Computed values

When AlCl3 adsorbed on a full inhibitor layer of (dimethylamino)trimethylsilane (bound by SiMe3(NMe2) + H* → SiC3H9* + C2H7N; 2.8 per nm²), less one molecule per cell, on non-crystalline SiO₂ with 4.1 surface OH groups per square nanometer (1.45 nm² supercell) is calculated with r²SCAN+rVV10 (remark: not checked against measurements; one patch of a glass that a learned potential made; the slab has a lower form), the energy change on adsorption of the intact molecule (negative if bound) is -1.50 eV.

We ran optB88-vdW//r²SCAN+rVV10 on HCOOH adsorbed on clean W(110) surface (1.13 nm² supercell) (remark: not checked against measurements) and found that its energy change on adsorption of the intact molecule (negative if bound) is -1.78 eV.